Computed values

Compound  Case  Theory  Remark  Reaction energy (each species adsorbed separately) [eV]
bond scission of adsorbed MoOF<sub>4</sub> that gives MoF<sub>4</sub>* and O* on molybdenum (321)  -  rev-vdW-DF2  this method puts whole depositions too far uphill  -1.05
reaction Ru(cymene)(chd)* → Ru(cyclo[C(C(CH3)2)CHCHC(CH3)CHCH])(chd)* + H* on Ru(0001)  chd: 1,3-cyclohexadiene, cymene: p-cymene  RPBE//rev-vdW-DF2  this method puts whole depositions too far uphill; a bond is so stretched that an adsorbate may be little more than its pieces  -1.33